compound	symmetry	functional	result
TiNiN2	No. 141	r2SCAN, averaged at 300 K	mean hole mass 0.75 mₑ
P4S16	No. 2	r2SCAN+D4, averaged at 300 K	mean hole mass 2.73 mₑ
RhAgCs2Cl6	No. 225	r2SCAN+rVV10, averaged at 300 K	mean hole mass 4.92 mₑ
VCuCs2S4	No. 70	r2SCAN+rVV10, averaged at 300 K	mean hole mass 2.27 mₑ
BiLaK2Te4	No. 10	a calculation of effective masses (r2SCAN on HSE06's structure, without spin-orbit coupling)	mean hole mass 0.91 mₑ; hole mass in the lightest direction 0.41 mₑ; hole mass in the heaviest direction 4.31 mₑ; density-of-states mass of the holes 1.31 mₑ; holes' distance to the next band at their edge 0.08 eV; holes' least distance to the next band, among the states near their edge 0.02 eV
actinium oxychloride	No. 129	r2SCAN+rVV10, averaged at 300 K	mean hole mass 2.45 mₑ
In4Rb2O7	No. 162	r2SCAN, averaged at 300 K	mean hole mass 3.40 mₑ
CrKBr3	No. 62	a calculation of effective masses (r2SCAN on HSE06's structure, without spin-orbit coupling)	mean hole mass 4.35 mₑ; hole mass in the lightest direction 3.44 mₑ; hole mass in the heaviest direction 5.28 mₑ; density-of-states mass of the holes 4.39 mₑ; holes' distance to the next band at their edge 0.17 eV; holes' least distance to the next band, among the states near their edge 0.00 eV
DyTaO4	P2/c	r2SCAN, averaged at 300 K	mean hole mass 2.24 mₑ